Simulation summary

Sr5Ca3Co6Fe2O24 (space group P1) / HSE06 / max. abs. magnetic moment per Fe atom (within atomic spheres) 3.40 Bohr magnetons / max. abs. magnetic moment per Co atom (within atomic spheres) 2.73 Bohr magnetons / max. abs. magnetic moment per O atom (within atomic spheres) 0.22 Bohr magnetons